DFT results

compound & space group & case & functional & remark & result \\
\hline
TaSi2 (tantalum disilicide) & P6_222 & random distribution of Ta on the Si sublattice, defect-to-lattice-site ratio 12.2:100, corresponding to 18% of the silicon positions & DFT (PBEsol) & - & volumetric mass density 10.7 g/cc; relative volume difference from the pristine crystal with the same number of sites (uncertain by 0.5 percentage points or more) 5.5 % \\
W(110) (clean surface) & - & reaction HfCp2Me2 → Hf(C5H5)2Me* + Me* (HfCp2Me2 = bis(cyclopentadienyl)dimethylhafnium) at a full inhibitor layer of aniline (bound by aniline → C6H6N* + ½ H2; 2.0 per nm²), lateral cell area 1.48 nm², under 10 Pa of gas & transition-state theory on rev-vdW-DF2//r2SCAN+rVV10 & not checked against measurements; from a constrained structure, not a true saddle; the product can fall back, so it assumes a further step that takes 1 s; with estimated vibrations & log10 of net reaction events per site per second at 150 °C, disregarding competing reactions -16.7; log10 of net reaction events per site per second at 250 °C, disregarding competing reactions -16.7; log10 of net reaction events per site per second at 350 °C, disregarding competing reactions -16.6 \\